| compound | symmetry | case | theory | remark | result |
|---|---|---|---|---|---|
| Al-Cu compound Al$_2$Cu | P$\bar{3}$m1 | +1% isotropic strain within the (0001) plane | r²SCAN | without LO-TO splitting | highest phonon wavenumber at q = 0 (without LO–TO splitting) 352 cm⁻¹ |
| magnesium zinc tin oxide MgZnSn$_2$O$_6$ | R3 | - | PBE | - | effective mass of electrons 0.23 m_0 |
| tetragonal yttrium oxychloride | - | +3% isotropic strain within the (001) plane | PBEsol | - | minimum optical phonon frequency ω$_{min}$ at the Γ point (imaginary modes negative) 70.93 cm⁻¹; direction-averaged optical dielectric constant 4.416; long-wavelength index of refraction (isotropic average) 2.101; birefringence (n$_e$ − n$_o$) -0.065 |
| lead strontium titanium oxide PbSrTi$_2$O$_6$ | I$\bar{4}$2m | - | r²SCAN | doubtful | harmonic mean of the directional hole effective masses 1.048 m_0 |
| Mo3VS2Te6 | Pmm2 | +3% biaxial strain in the (010) plane | r²SCAN | - | calculated E$_g$ 0.00 eV |
| Zr2TiC | P63/mmc | -1.6% biaxial strain in the (0001) plane | PBEsol | - | mean atomic volume 16.5 Å3/atom |
| Al$_2$AsP | Cm | - | PET-OMat-S (machine-learned potential) | - | isotropic shear modulus μ (Hill approximation) 42.76 GPa; Young's modulus E in the Hill approximation 107.5 GPa |
| chromium niobate (CrNbO$_4$) | I$\bar{4}$m2 | +1% isotropic strain within the (001) plane | LDA | - | net magnetic moment μ 0.49 μ_B/atom |
| Mg3CdZn4O8 | Pm | at 12 GPa | PET-OMAD-S+D3(BJ) (machine-learned potential) | - | mean atomic volume 11.2 Å3/atom |
| Ti6AlN7 | C2/m | - | GFN1-xTB (tight binding) | without LO-TO splitting | highest phonon wavenumber at q = 0 (without LO–TO splitting) 474 cm⁻¹ |
| Ba$_2$O$_6$SbV | Fm$\bar{3}$m | - | PBE | doubtful | formation energy per atom -2.39 eV/atom |
| RuNiGe2 | P21 | - | SevenNet-0 (machine-learned potential) | without LO-TO splitting | highest phonon wavenumber at q = 0 (without LO–TO splitting) 257 cm⁻¹ |
| HfS$_2$Se$_2$V | P3m1 | - | rev-vdW-DF2 | - | mean atomic volume 21.1 Å3/atom |
| Ni-Cu compound NiCu$_5$ | C2/m | +2% isotropic strain within the (001) plane | WC | - | calculated E$_g$ 0.00 eV |
| magnesium zinc oxide MgZn$_2$O$_3$ | C2/m | +1.5% biaxial strain in (001), no Poisson relaxation | MACE-MPA-0 (machine-learned potential) | - | strain energy E$_s$ 5.472 meV per atom; ⟨σ$_∥$⟩ (tension positive) 5.627 GPa |
| Cl$_3$I$_3$Ti$_2$ | Amm2 | uniaxially strained by -0.5% along [100] | optB88-vdW | - | net magnetic moment μ 0.00 μ_B/atom |
| lanthanum dititanate pyrochlore | - | uniaxially strained by +0.5% along [110] | r²SCAN | - | strain energy E$_s$ 0.194 meV per atom; uniaxial stress (tension positive) 1.225 GPa |
| HfZrC2 | R-3m | +2% biaxial strain in the (0001) plane | PBE | - | mean atomic volume 13.2 Å3/atom |
| Fe-Co-Pt compound FeCo$_5$Pt$_6$ | Cmmm | +3% isotropic strain within the (001) plane | MACE-MPA-0 (machine-learned potential) | - | strain energy E$_s$ 31.27 meV per atom; ⟨σ$_∥$⟩ (tension positive) 11.81 GPa |
| Ni2GeSi | Pmm2 | +2% biaxial strain in the (001) plane | PBEsol | - | density of states within about 0.2 eV of the Fermi energy 0.317 states/eV per atom; average v$_F$ 5.708 10⁵ m/s; ⟨σ$_∥$⟩ (tension positive) 4.936 GPa |
| iron nickel nitride Fe$_3$NiN | Pm$\bar{3}$m | under 6 GPa | SCAN | - | spin polarization near the Fermi level -72.06 %; maximum local spin moment 2.588 μB |
| CaLa2SnO6 | P21/c | - | MACE-MPA-0 (machine-learned potential) | - | mean atomic volume 14.6 Å3/atom |
| MoSeTe | Pm | - | PBE+D2 | doubtful: it includes the strain energy of another functional's geometry | formation energy per atom -0.42 eV/atom |
| S$_4$TeZn$_5$ | I$\bar{4}$m2 | - | PBEsol | - | formation energy per atom -0.69 eV/atom |
| BaW6O18 | P6mm | +3% biaxial strain in the (0001) plane, other dimensions held | PBEsol | - | density of states within about 0.4 eV of the Fermi energy 0.181 states/eV per atom; ⟨σ$_∥$⟩ (tension positive) 12.32 GPa |
| Co3NiGe4 | R3 | +1.6% biaxial strain in the (0001) plane, other dimensions held | PBEsol | doubtful: the k-mesh, or the interpolation on it, may be too coarse | density of states within about 0.2 eV of the Fermi energy 0.452 states/eV per atom |
| zirconium tantalum silicide ZrTa$_3$Si$_4$ | Pmm2 | - | PET-OMAD-S (machine-learned potential) | without LO-TO splitting | highest phonon wavenumber at q = 0 (without LO–TO splitting) 417 cm⁻¹ |
| CGe$_3$Si$_4$ | Pm | uniaxially strained by +1.2% along [001] | PBE | - | distance from carbon to the furthest atom in its first coordination sphere 2.223 angstrom; mean strain normal to the load axis -0.175 % |
| gallium aluminum phosphide GaAlP$_2$ | P3m1 | - | r²SCAN | - | effective mass of electrons 0.29 m_0 |
| CdMg$_4$SSe$_4$ | Imm2 | - | PBEsol+U | - | effective mass of electrons 0.18 m_0 |
| W2Se3Te | P3m1 | P3m1 order with 20% unlike pairs | LDA | doubtful: it includes the strain energy of another functional's geometry | E − E(P$\bar{3}$m1 order, 20% unlike pairs) -1.262 meV per atom |
| ZnAl2S4 | Fd-3m | - | PBEsol | - | effective mass of electrons 0.42 m_0 |